| Crystal | Symmetry | Case | Functional | Remark | Result |
|---|---|---|---|---|---|
| Na3Ag3As2 | R-3m | - | PET-OMat-S (machine-learned potential) | - | C44 9.15 GPa; Hill-averaged Poisson ratio 0.353; longitudinal wave velocity of the polycrystalline aggregate 3.001 km/s; transverse acoustic velocity vT in polycrystalline form 1.431 km/s; Debye temperature from elastic constants 166.3 K |
| Y₂HfN₂S₂ | I4/mmm, No. 139 | - | MACE-MPA-0 (machine-learned potential) | - | C44 44.20 GPa; Hill-averaged Poisson ratio 0.271; longitudinal wave velocity of the polycrystalline aggregate 5.995 km/s; transverse acoustic velocity vT in polycrystalline form 3.359 km/s; Debye temperature from elastic constants 432.1 K |
| Ta₂W₃Ru₄ | P3̄m1, No. 164 | - | PET-OMat-S (machine-learned potential) | - | C44 61.26 GPa; Hill-averaged Poisson ratio 0.364; longitudinal wave velocity of the polycrystalline aggregate 4.678 km/s; transverse acoustic velocity vT in polycrystalline form 2.163 km/s; Debye temperature from elastic constants 288.9 K |
| CsLi2Br3 | P-4m2 | - | SevenNet-0 (machine-learned potential) | - | C44 9.63 GPa; Hill-averaged Poisson ratio 0.279; longitudinal wave velocity of the polycrystalline aggregate 2.777 km/s; transverse acoustic velocity vT in polycrystalline form 1.538 km/s; Debye temperature from elastic constants 161.6 K |
| HfFe5 | F-43m | - | r2SCAN | - | C44 103.2 GPa; largest single-site spin moment (m_max) 3.038 μB; M_orb for the most magnetic atomic species 0.043 μB; Hill-averaged Poisson ratio 0.263; longitudinal wave velocity of the polycrystalline aggregate 5.543 km/s; transverse acoustic velocity vT in polycrystalline form 3.145 km/s |
| Hf₂ScN | R3m, No. 160 | - | PET-OMAD-S (machine-learned potential) | - | C44 46.01 GPa; Hill-averaged Poisson ratio 0.276; longitudinal wave velocity of the polycrystalline aggregate 4.391 km/s; transverse acoustic velocity vT in polycrystalline form 2.444 km/s; Debye temperature from elastic constants 314.1 K |
| CoPtNi₂Ag₄ | I4mm, No. 107 | - | r2SCAN | - | C44 58.59 GPa; largest single-site spin moment (m_max) 2.238 μB |
| Fe7Co5PdNi | P4mm | - | EAM (force field) | doubtful: it relaxed to a cell whose proportions differ from the given one's by over 8% | C44 117.8 GPa; Hill-averaged Poisson ratio 0.346; longitudinal wave velocity of the polycrystalline aggregate 5.414 km/s; transverse acoustic velocity vT in polycrystalline form 2.626 km/s; Debye temperature from elastic constants 387.7 K |
| ordered Y₂In₀.₅Ga₀.₅N | P6̄m2, No. 187 | - | PET-OMat-S (machine-learned potential) | - | C44 49.08 GPa; Hill-averaged Poisson ratio 0.234; longitudinal wave velocity of the polycrystalline aggregate 5.176 km/s; transverse acoustic velocity vT in polycrystalline form 3.050 km/s; Debye temperature from elastic constants 367.3 K |
| Ni₄Au₅ | I4/mmm, No. 139 | - | SevenNet-0 (machine-learned potential) | doubtful: it relaxed to a cell whose proportions differ from the given one's by over 8% | C44 35.55 GPa; Hill-averaged Poisson ratio 0.429; longitudinal wave velocity of the polycrystalline aggregate 3.491 km/s; transverse acoustic velocity vT in polycrystalline form 1.230 km/s; Debye temperature from elastic constants 168.9 K |
| MnIrCoPb | F4̄3m, No. 216 | fixed MnIrCoGe cell | HSE06 | - | C44 154.9 GPa; largest single-site spin moment (m_max) 3.855 μB; Hill-averaged Poisson ratio 0.368; longitudinal wave velocity of the polycrystalline aggregate 5.289 km/s; transverse acoustic velocity vT in polycrystalline form 2.414 km/s; Debye temperature from elastic constants 342.1 K |
| Sc₄Au₃Zn | P4/mmm, No. 123 | - | MACE-MPA-0 (machine-learned potential) | - | C44 49.17 GPa; Hill-averaged Poisson ratio 0.282; longitudinal wave velocity of the polycrystalline aggregate 3.865 km/s; transverse acoustic velocity vT in polycrystalline form 2.131 km/s; Debye temperature from elastic constants 262.6 K |
| Ti₅Rh₄Co | P4/mmm, No. 123 | - | PET-OMat-S (machine-learned potential) | - | C44 56.49 GPa; Hill-averaged Poisson ratio 0.364; longitudinal wave velocity of the polycrystalline aggregate 5.561 km/s; transverse acoustic velocity vT in polycrystalline form 2.574 km/s; Debye temperature from elastic constants 353.1 K |
| SrRuTeO6 | P312 | - | PBEsol | - | C44 40.95 GPa; largest single-site spin moment (m_max) 1.232 μB; Hill-averaged Poisson ratio 0.307; longitudinal wave velocity of the polycrystalline aggregate 5.442 km/s; transverse acoustic velocity vT in polycrystalline form 2.873 km/s; Debye temperature from elastic constants 396.0 K |
| Fe2Al3 | I4/mmm | - | MACE-MPA-0 (machine-learned potential) | - | C44 136.5 GPa; Hill-averaged Poisson ratio 0.231; longitudinal wave velocity of the polycrystalline aggregate 7.300 km/s; transverse acoustic velocity vT in polycrystalline form 4.319 km/s; Debye temperature from elastic constants 618.9 K |
| PtCuAsO | P4/nmm, No. 129 | - | PET-OMAD-S (machine-learned potential) | - | C44 7.64 GPa; Hill-averaged Poisson ratio 0.386 |
| FePt₃Ni₁₂ | P4/mmm, No. 123 | - | EAM (force field) | - | C44 109.7 GPa; Hill-averaged Poisson ratio 0.341; longitudinal wave velocity of the polycrystalline aggregate 4.859 km/s; transverse acoustic velocity vT in polycrystalline form 2.389 km/s; Debye temperature from elastic constants 355.7 K |
| HfSiC₂ | P4̄m2, No. 115 | - | PET-MAD-S 1.6 (machine-learned potential) | - | C44 63.80 GPa; Hill-averaged Poisson ratio 0.338; longitudinal wave velocity of the polycrystalline aggregate 5.827 km/s; transverse acoustic velocity vT in polycrystalline form 2.884 km/s; Debye temperature from elastic constants 411.5 K |
| AgYTe₂ | I4̄2d, No. 122 | - | PET-OMat-S (machine-learned potential) | - | C44 5.56 GPa; Hill-averaged Poisson ratio 0.436; longitudinal wave velocity of the polycrystalline aggregate 2.819 km/s; transverse acoustic velocity vT in polycrystalline form 0.951 km/s; Debye temperature from elastic constants 96.12 K |
| ordered In₀.₂₅Ga₀.₇₅P₀.₇₅Sb₀.₂₅ | P3m1, No. 156 | fixed InGa₃As₃Sb cell | PBEsol | - | C44 29.80 GPa; Hill-averaged Poisson ratio 0.197; longitudinal wave velocity of the polycrystalline aggregate 4.516 km/s; transverse acoustic velocity vT in polycrystalline form 2.774 km/s; Debye temperature from elastic constants 309.4 K |
| Al5PSb4 | I-4 | at 3 GPa | PET-OMAD-S (machine-learned potential) | - | C44 39.06 GPa; Hill-averaged Poisson ratio 0.314; longitudinal wave velocity of the polycrystalline aggregate 5.052 km/s; transverse acoustic velocity vT in polycrystalline form 2.631 km/s; Debye temperature from elastic constants 296.7 K |
| Ti₂N₂Se | P6₃/mmc, No. 194 | - | SevenNet-l3i5 (machine-learned potential) | - | C44 33.31 GPa; Hill-averaged Poisson ratio 0.393; longitudinal wave velocity of the polycrystalline aggregate 6.192 km/s; transverse acoustic velocity vT in polycrystalline form 2.605 km/s; Debye temperature from elastic constants 372.8 K |
| BaPdLiGa | R3m, No. 160 | - | SevenNet-0 (machine-learned potential) | - | C44 11.08 GPa; Hill-averaged Poisson ratio 0.355; longitudinal wave velocity of the polycrystalline aggregate 3.208 km/s; transverse acoustic velocity vT in polycrystalline form 1.519 km/s; Debye temperature from elastic constants 175.1 K |
| Ta₃V₂CN₄ | P3m1, No. 156 | - | PET-OMat-S (machine-learned potential) | - | C44 168.2 GPa; Hill-averaged Poisson ratio 0.236; longitudinal wave velocity of the polycrystalline aggregate 7.146 km/s; transverse acoustic velocity vT in polycrystalline form 4.201 km/s; Debye temperature from elastic constants 639.4 K |